Computed values

At the r2SCAN meta-GGA level, AlNiPt2Zn2Zr3 in Amm2 shows a number of 4d electrons per zirconium atom in filled states of 3.2, a mean energy of the filled zirconium 4d states measured from the Fermi level of -2.57 eV, a number of 3d electrons per nickel atom in filled states of 8.9, a mean energy of the filled nickel 3d states measured from the Fermi level of -2.02 eV, a number of 5d electrons per platinum atom in filled states of 8.9 and a mean energy of the filled platinum 5d states measured from the Fermi level of -4.20 eV.
At the r2SCAN+rVV10 level, C20H14Cl2 in P21/c shows a number of 2p electrons per carbon atom in filled states of 3.1, a number of 1s electrons per hydrogen atom in filled states of 0.7, a VBM-referenced center of mass of the occupied H 1s partial DOS of -5.84 eV, a number of 3p electrons per chlorine atom in filled states of 5.1 and a VBM-referenced center of mass of the occupied Cl 3p partial DOS of -3.89 eV.
According to r2SCAN+U, tetragonal bismuth iron oxide has a number of 2p electrons per oxygen atom in filled states of 5.1 and a VBM-referenced center of mass of the occupied O 2p partial DOS of -2.74 eV.
At the r2SCAN meta-GGA level, Zr2CuGeSi3 in Cmcm shows a number of 4p electrons per germanium atom in filled states of 2.8, a mean energy of the filled germanium 4p states measured from the Fermi level of -3.53 eV, a number of 3p electrons per silicon atom in filled states of 2.9 and a mean energy of the filled silicon 3p states measured from the Fermi level of -3.44 eV.
At the r2SCAN meta-GGA level, Cu3GaSc2 in Fmmm shows a number of 4p electrons per gallium atom in filled states of 2.9 and a mean energy of the filled gallium 4p states measured from the Fermi level of -2.53 eV.
At the r2SCAN meta-GGA level, LiMo2O8Sb in C2/c shows a number of 4d electrons per molybdenum atom in filled states of 3.3, a VBM-referenced center of mass of the occupied Mo 4d partial DOS of -4.89 eV, a number of 5s electrons per antimony atom in filled states of 1.6, a VBM-referenced center of mass of the occupied Sb 5s partial DOS of -5.90 eV, a number of 5p electrons per antimony atom in filled states of 1.4 and a VBM-referenced center of mass of the occupied Sb 5p partial DOS of -3.55 eV.
At the r2SCAN meta-GGA level, F8HgLaNa2 in P-1 shows a number of 5d electrons per lanthanum atom in filled states of 0.9, a VBM-referenced center of mass of the occupied La 5d partial DOS of -2.27 eV, a number of 4f electrons per lanthanum atom in filled states of 0.2, a VBM-referenced center of mass of the occupied La 4f partial DOS of -1.36 eV, a number of 5d electrons per mercury atom in filled states of 9.5 and a VBM-referenced center of mass of the occupied Hg 5d partial DOS of -4.74 eV.
According to r2SCAN+rVV10, CaLa5Te8 in I-4 has a number of 5d electrons per lanthanum atom in filled states of 2.0, a number of 4f electrons per lanthanum atom in filled states of 0.2, a mean energy of the filled lanthanum 4f states measured from the Fermi level of -2.71 eV, a number of 5s electrons per tellurium atom in filled states of 1.7, a mean energy of the filled tellurium 5s states measured from the Fermi level of -12.15 eV and a number of 5p electrons per tellurium atom in filled states of 4.6.